Calculated properties

According to r²SCAN, hexagonal N6Nb5Ta (space group P-6) has a heat of formation of -1.39 eV atom⁻¹. At the BLYP+D3 level, MgCd5S6 (space group P3m1) shows a heat of formation of -1.05 eV atom⁻¹. According to LAK, GaInO3 (space group Cm) (remark: doubtful: it includes the strain energy of another functional's geometry) has a heat of formation of -2.01 eV atom⁻¹. According to PBE+D3, trigonal As2In3Sb (space group P3m1) (remark: doubtful: it includes the strain energy of another functional's geometry) has a heat of formation of -0.19 eV atom⁻¹. At the PET-OMAD-S (machine-learned potential) level, rhombohedral C3Si2Ta3W2 (space group R3m) shows a heat of formation of -0.31 eV atom⁻¹. According to MACE-MPA-0 (machine-learned potential), orthorhombic BaO6PbZr2 (space group Pmm2) has a heat of formation of -2.98 eV atom⁻¹. At the PET-OMat-S (machine-learned potential) level, Ti4TaNb2Al9 (space group Pmmm) shows a heat of formation of -0.34 eV atom⁻¹. At the RPBE level, hexagonal Cu2In2O5 (space group P63/mmc) (remark: doubtful: it includes the strain energy of another functional's geometry) shows a heat of formation of -0.88 eV atom⁻¹. According to PBE, InBO3 (space group Pmmn) has a heat of formation of -1.89 eV atom⁻¹. At the MACE-MPA-0 (machine-learned potential) level, monoclinic BaPTe3 (space group P21/c) shows a heat of formation of -0.73 eV atom⁻¹. At the PBE level, orthorhombic F4FeMn (space group Cmmm) shows a heat of formation of -2.15 eV atom⁻¹. At the PBEsol level, Hf3ZrS8 (space group Amm2) shows a heat of formation of -1.38 eV atom⁻¹. According to PBEsol, tetragonal Al2CaHfO6 (space group I-42m) has a heat of formation of -3.18 eV atom⁻¹. According to PBEsol, orthorhombic O6SnSr2Ti (space group Pmm2) has a heat of formation of -2.76 eV atom⁻¹. At the MACE-MPA-0 (machine-learned potential) level, ZrTaAlC (space group P3m1) shows a heat of formation of -0.61 eV atom⁻¹. At the PBEsol level, monoclinic AsCo6P (space group C2) shows a heat of formation of -0.23 eV atom⁻¹. At the PBE level, rhombohedral Al2FeLaO6 (space group R32) (remark: not the ground state) shows a heat of formation of -2.56 eV atom⁻¹. According to r²SCAN, trigonal PdSeTe (space group P3m1) (remark: doubtful: it includes the strain energy of another functional's geometry) has a heat of formation of -0.32 eV atom⁻¹. According to revPBE, 2H-GeSi has a heat of formation of 0.05 eV atom⁻¹. According to PBE, SnWSe4 (space group P-3m1) (remark: doubtful: it includes the strain energy of another functional's geometry) has a heat of formation of -0.17 eV atom⁻¹. According to PBE+D3(BJ), hexagonal ReSe4Ta (space group P-6m2) has a heat of formation of -0.47 eV atom⁻¹. According to PBE, tetragonal MoO6Re (space group P4/mmm) (remark: doubtful) has a heat of formation of -1.78 eV atom⁻¹. At the LDA level, rhombohedral K2NbO6Ta (space group R3m) (remark: doubtful: it includes the strain energy of another functional's geometry) shows a heat of formation of -2.95 eV atom⁻¹. According to SevenNet-0 (machine-learned potential), trigonal In3Sb4Tl (space group P3m1) has a heat of formation of -0.06 eV atom⁻¹. At the PBE level, orthorhombic S5V2 (space group Cmmm) shows a heat of formation of -0.40 eV atom⁻¹. At the PBEsol level, hexagonal Si2TiW (space group P-6m2) shows a heat of formation of -0.35 eV atom⁻¹. According to MACE-MPA-0 (machine-learned potential), L12 NbZn3 has a heat of formation of -0.17 eV atom⁻¹. According to vdW-DF-cx, orthorhombic MoSi4Ti2V (space group Pmm2) has a heat of formation of -0.43 eV atom⁻¹. At the PBE level, orthorhombic CdHg4STe4 (space group Imm2) shows a heat of formation of -0.25 eV atom⁻¹. According to PW91, KMo2AgC2 (space group P-6m2) has a heat of formation of 0.46 eV atom⁻¹. At the PBE level, CdHgS2 (space group P3m1) shows a heat of formation of -0.38 eV atom⁻¹. According to optB88-vdW, hexagonal C2NbTa (space group P-6m2) has a heat of formation of -0.32 eV atom⁻¹.